Calculated properties

DFT-r2SCAN predicts that the (001) surface of Fe2Rh (Cmcm) has an E$_{vac}$ − E$_{F}$ of 4.67 eV. DFT-r2SCAN predicts that Nb$_{3}$ScO$_{9}$ (C2/c) has an atomic volume of 18.2 Å^3/atom. DFT-r2SCAN predicts that Rh$_{3}$Mg$_{3}$Sb (R$\bar{3}$m) has a total magnetic moment per atom of 0.00 μ_B/atom. DFT-r2SCAN gives an Ir$_{6}$NbTi$_{5}$(100) slab (Immm) an E$_{vac}$ − E$_{F}$ of 4.55 eV. DFT-HSE06 gives β-SrCN2 (R-3m) an electron complexity factor (HSE06) of 1, a smallest principal electron effective mass (HSE06) of 0.53 m₀, a m$_{e}$* (HSE06, heaviest direction) of 0.76 m₀, an assured electron complexity factor (HSE06) of 1, an assured HSE06 electron DOS effective mass of 0.59 m₀ and a minimum direct CB1–CB2 splitting near the CBM (HSE06, up to 5 eV) of 3.13 eV. DFT-r2SCAN gives Ba5OS4 (I4) a ρ of 4.45 g cm⁻³, an energy above the convex hull of competing phases of 60 meV/atom and a crystal binding energy relative to isolated atoms of 4.92 eV/atom. DFT-r2SCAN gives TiTa8 (I4/mmm) an atomic volume of 17.9 Å^3/atom. r²SCAN+rVV10 gives Ca2TiO4 (I4/mmm) a bulk modulus B of 159 GPa. DFT-HSE06 gives Cs$_{2}$RuO$_{4}$ (caesium ruthenate) (Pnma) a computed E$_{g}$ of 2.69 eV. DFT-r2SCAN gives the (11-21) surface of Ta2N (P-31m) an adsorption energy E$_{ads}$ of H at the r2SCAN level of -1.30 eV. the study of a defect in HSE06 (with r²SCAN+rVV10's lattice and size correction) gives Na on In's site in InSiTe3 (P-31m) an ionisation energy of the defect's deepest level with respect to the nearer band edge (HSE06) of 0.33 eV. r²SCANh gives PbMg₄₀Zn₇N₃₂ (Cm, #8) (NSP calculation) a formation energy from the elements of -0.65 eV/atom. DFT-r2SCAN predicts that TlZr$_{3}$S (Cmcm) has a bulk modulus B of 120 GPa. DFT-r2SCAN predicts that Bi₂₅AlO₄₀ (P23, #195) (NSP calculation) has an atomic volume of 16.2 Å^3/atom. DFT-r2SCAN gives Sr6YGa(BO3)6 (R-3) a formation energy from the elements of -3.05 eV/atom. DFT-r2SCAN gives a Ga$_{3}$IrTi$_{2}$(10$\bar{1}$0) slab (P6$_{3}$/mmc) a r2SCAN energy change on adsorption of H$_{2}$ without dissociation of -0.37 eV. DFT-r2SCAN predicts that Pt$_{2}$Ca$_{2}$Si (Fdd2) has a ρ of 7.91 g cm⁻³, an energy above the convex hull of competing phases of -19 meV/atom, a crystal binding energy relative to isolated atoms of 5.13 eV/atom and a DOS at the Fermi level of 0.35 per eV per atom. DFT-r2SCAN gives double perovskite calcium magnesium tungstate a formation energy from the elements of -3.03 eV/atom. DFT-r2SCAN predicts that VFeTe$_{2}$ (P$\bar{3}$m1) has an atomic volume of 22.5 Å^3/atom. DFT-r2SCAN predicts that the (116) surface of Pd7In (I4/mmm) has an E$_{vac}$ − E$_{F}$ of 4.89 eV. DFT-r2SCAN predicts that ThZnAsN (P4/nmm) (no spin) has a ρ of 8.47 g cm⁻³ and a crystal binding energy relative to isolated atoms of 5.09 eV/atom. DFT-r2SCAN predicts that a neutral N vacancy in SmNb2N4 (Pnma) (N-rich) has a defect formation energy of 2.48 eV. the study of a defect (r²SCAN, against HSE06's band edges, with one trapped carrier's self-interaction removed) gives the point defect Li$_{Hg}$ in HgMg$_{3}$S$_{4}$ (P$\bar{4}$3m) a mid-gap defect formation energy in the most favourable chemical-potential limit of 0.48 eV. r²SCAN+rVV10 predicts that Tl2Mg3Cl8 (R-3m) has a formation energy from the elements of -1.90 eV/atom. DFT-r2SCAN gives the point defect F$_{i}$ in Hf$_{2}$C (P$\bar{3}$m1) a F binding energy (one added atom) of 4.16 eV, a change in cell volume induced by one extra fluorine atom of 1.4 Å^3 and a net spin moment change of the simulation cell after inserting one fluorine atom of 0.00 Bohr magnetons. DFT-r2SCAN predicts that TiZrCa$_{2}$O$_{6}$ (P2$_{1}$/m) has a total magnetic moment per atom of 0.00 μ_B/atom. DFT-r2SCAN gives scheelite calcium tungsten oxide a separation between the self-trapped electron level and the bottom of the conduction band of 1.87 eV, an electron self-trapping energy of 0.82 eV and an electron self-trapping energy at a metal or metalloid site of 0.82 eV. DFT-r2SCAN gives an Y$_{3}$BCl$_{3}$(210) slab (I4$_{1}$32) (remark: perhaps lowered by a distortion) a surface energy of 0.76 J m⁻². DFT-r2SCAN predicts that α-Cu$_{2}$BaSe$_{2}$ has an electronic contribution to the dielectric constant from r2SCAN of 8.97. DFT-r2SCAN gives the point defect N$_{i}$ in ZrHf$_{3}$N (Cm) a N binding energy (one added atom) of 3.89 eV, a change in cell volume induced by one extra nitrogen atom of 0.2 Å^3 and a net spin moment change of the simulation cell after inserting one nitrogen atom of 0.00 Bohr magnetons. DFT-r2SCAN predicts that CdSiF$_{6}$ (R$\bar{3}$) has a ρ of 4.31 g cm⁻³, an energy above the convex hull of competing phases of -38 meV/atom and a crystal binding energy relative to isolated atoms of 4.43 eV/atom. the study of doping limits (r²SCAN, against HSE06's band edges) gives Zn$_{2}$GeSiAs$_{4}$ (I$\bar{4}$) an n-type doping limit below the conduction band minimum of 0.297 eV and a lowest Fermi level attainable by p-type doping, referenced to the VBM of -0.31 eV.